{"formula": "bcc Sb", "xc": "r²SCAN+rVV10", "ratio of the second-greatest to the greatest of the three principal plasma energies": 1, "share of sunlight that a flat surface absorbs [%]": 13, "transmittance of daylight through a film 200 nm thick [%]": 0.00, "plasmonic quality −ε1/ε2 at 555 nm": 1.56, "reflectance at 555 nm [%]": 84, "contrast of the reflectance between polarisations at 555 nm [points]": 0}
{"formula": "orthorhombic Nb4GeC2", "sg": "Cmcm", "xc": "r2SCAN meta-GGA", "ratio of the second-greatest to the greatest of the three principal plasma energies": 0.89, "share of sunlight that a flat surface absorbs [%]": 41, "transmittance of daylight through a film 10 nm thick [%]": 20, "plasmonic quality −ε1/ε2 at 633 nm": 0.03, "reflectance at 633 nm [%]": 58, "contrast of the reflectance between polarisations at 633 nm [points]": 8}
{"formula": "orthorhombic BaMg4Ag", "sg": "Pmma", "xc": "r2SCAN meta-GGA", "ratio of the second-greatest to the greatest of the three principal plasma energies": 0.86, "share of sunlight that a flat surface absorbs [%]": 29, "transmittance of daylight through a film 10 nm thick [%]": 28, "plasmonic quality −ε1/ε2 at 300 nm": 1.35, "reflectance at 300 nm [%]": 63, "contrast of the reflectance between polarisations at 300 nm [points]": 5}
{"formula": "Cs6Au3Hg", "sg": "P21/m", "xc": "r2SCAN meta-GGA", "ratio of the second-greatest to the greatest of the three principal plasma energies": 0.70, "share of sunlight that a flat surface absorbs [%]": 71, "transmittance of daylight through a film 10 nm thick [%]": 81, "plasmonic quality −ε1/ε2 at 633 nm": 0.00, "reflectance at 633 nm [%]": 17, "contrast of the reflectance between polarisations at 633 nm [points]": 13}